Computed values

Within r2SCAN, ScPd7Sb2 in I4/mmm is found to have a CIELAB lightness L* of 82, a color coordinate a* of -2, a CIE 1976 b* coordinate of 3 and a chroma C* of 3.